With PBEsol+U, we obtain for Mg₃O₄V (space group Cmmm) a largest spin moment on one atom of 2.612 μB. With PBEsol+DMFT, we obtain for YRhZn4 (space group F-43m) a calculated band gap of 0.52 eV. With MACE-MPA-0 (machine-learned potential), we obtain for MnNi₅Pt₆ (space group P2/m) (remark: without LO-TO splitting) a highest zone-center phonon of 234 cm-1. With DFT (PBEsol), we obtain for a vanadium substitutional on Pt in tetragonal platinum(II) sulfide (1 in 16) a substitution energy of 0.47 eV. Calculations on the (010) surface of ScInAl2N4 (space group C2/m) (6.1 Å film) with DFT (r2SCAN) yield an electron affinity of 3.49 eV. With r2SCAN+D3(BJ), we obtain for tin sesquiselenide (Sn₂Se₃) (space group R3̄m) a lattice constant a of 3.988 Å, a lattice constant c of 28.30 Å, a density of 6.063 g/cm³, a mean distance to the nearest neighbour of 2.775 Å and a mean spacing of the layers of 9.431 Å. With r2SCAN+D3(BJ), we obtain for a neutral Nb-site vacancy in HfNbTe₄ (space group P3̄m1) (24-atom cell) a mean outward shift of the defect site's first shell of neighbours of -0.069 Å and a largest shift of a host atom of 0.094 Å. Calculations on TaCu2 (space group P6/mmm) with vdW-DF3-opt1 yield a density of states within about 0.2 eV of the Fermi level of 0.329 states/eV per atom and a mean Fermi velocity of 5.400 10⁵ m/s.